First-principles data

Formula & Case & Theory & Remark & H-P bond distance at the defect in the 64-site cell with one k-point [Å] & Mg-H bond distance at the defect in the 64-site cell with one k-point [Å] \\
\hline
cubic GaP & Mg_Ga–Hᵢ complex, Cs-symmetric defect, net charge 0 & RPBE at r2SCAN's lattice & the cell may be too small & 1.433 & 1.908 \\